[r2SCAN] amorphous InGaZnO4 of low density (5.53 g/cm³), O atom (bonded to 1 In and 2 Ga at 1.88 to 2.11 Å), defect-free, quenched sample 3 (remark: such values missed their lab check; a learned potential made the glass): C_Q (e²qQ/h) of ¹⁷O = 6.09 MHz, EFG tensor asymmetry = 0.21